Computed values

Task: estimate the DFT-PBEsol result for tetragonal MgTiIrPt [I4̄m2] (remark: doubtful: the average over energy may be far from the value at the Fermi level itself, and can even change the other way).
Answer: density of states within about 0.4 eV of the Fermi level 0.369 states/eV per atom